Task: estimate the LAK on r²SCAN geometries result for an In atom (bonded to 5 O at 2.00 to 2.48 Å) in InGaZnO4 (amorphous, quench rate = 270 K/ps) (defect-free, quenched sample 6) (remark: such values missed their lab check, which had only other elements; a learned potential made the glass).
Answer: quadrupole coupling C_Q of ¹¹⁵In 361 MHz